Calculated properties

Compound; Symmetry; System; Functional; Remark; Highest phonon wavenumber at q = 0 (without LO–TO splitting) [1/cm]
LiZrRhGe; F-43m, No. 216; -; PET-OMAD-S (machine-learned potential); without LO-TO splitting; 398
ZnHOF; R3m, No. 160; input geometry with Cm symmetry; DFT-PBEsol; without LO-TO splitting; 3152